DFT results

Task: estimate the r2SCAN result for orthorhombic ZrPt (Cmcm, no. 63).
Answer: percent change in lattice parameter a per 1% change in volume 0.52, Δb/b (%) per 1% ΔV/V 0.32 and percentage lattice strain Δc/c at 1% volume dilatation 0.16

Task: estimate the r2SCAN result for hexagonal Hf5GaSb3 (P63/mcm, no. 193).
Answer: percent change in lattice parameter a per 1% change in volume 0.34 and percentage lattice strain Δc/c at 1% volume dilatation 0.32

Task: estimate the r2SCAN+U result for NiF3 (R-3).
Answer: percent change in lattice parameter a per 1% change in volume 0.49 and percentage lattice strain Δc/c at 1% volume dilatation 0.03

Q: What does r2SCAN give for Sb2O(SO4)2 (P41212)?
A: The percent change in lattice parameter a per 1% change in volume is 0.17 and the percentage lattice strain Δc/c at 1% volume dilatation is 0.66.